First-principles data

1. Zr2Sn3S5Se5 in Cm, 2D sheet, thickness 1 layer: r²SCAN+D3(BJ) formation enthalpy -0.9 eV atom⁻¹
2. ZnVO3 in P-1: HSE06 formation enthalpy -2.1 eV atom⁻¹
3. La4N2O3 in C2/m: LDA (remark: doubtful: it includes the strain energy of another functional's geometry) formation enthalpy -2.6 eV atom⁻¹
4. HfTi2Zn3 in P4/mmm: r2SCAN formation enthalpy -0.2 eV atom⁻¹